| crystal | space group | system | functional | result | experimental value |
|---|---|---|---|---|---|
| SrAg2 | Imma, no. 74 | (001)-plane biaxial strain: +2% | DFT (PBE) | longest distance from Sr to its first shell of neighbours 4.240 Å; strain normal to the (001) plane -1.814 % | - |
| NiCu5 | C2/m, no. 12 | - | DFT (PBEsol) | volume 11.1 Å³ per atom | - |
| ZrS3 | P2_1/m, no. 11 | (001)-plane biaxial strain: +2% | DFT-LDA | volume 20.1 Å³ per atom | - |
| Ge2SiC | Pmm2, no. 25 | P = 6 GPa | DFT (PBE) | density of states within about 0.2 eV of the Fermi level 0.140 states/eV per atom | - |
| HfTi2NiSi4 | Pm, no. 6 | -3% biaxial strain parallel to (010), zero out-of-plane strain | DFT (PBE) | theoretical band gap 0.00 eV | - |
| ZrWC | P3m1, no. 156 | - | CHGNet 0.3.0 (machine-learned potential) | volume 14.4 Å³ per atom | - |
| Li6Mn5O12 | C2, no. 5 | - | DFT (r2SCAN) | magnetic moment 0.74 μB per atom | - |
| wurtzite CuCl | - | - | GFN1-xTB (tight binding) | shear modulus (Hill average) 12.31 GPa; Young's modulus (Hill average) 34.54 GPa; elastic constant C11 75.21 GPa; elastic constant C12 51.57 GPa; elastic constant C13 48.33 GPa | CuCl (F-43m): shear modulus 8.9 GPa, Young's modulus 24.8 GPa |